DFT results

LaFe2Ga2 (I4/mmm)
functional: MACE-MPA-0 (machine-learned potential)
lowest zone-center optical phonon frequency (negative if imaginary): 23.20 cm⁻¹

tetragonal In2Rh3Nb (P4/mmm)
functional: WC
remark: doubtful: it includes the strain energy of another functional's geometry
formation energy per atom: -0.44 eV atom⁻¹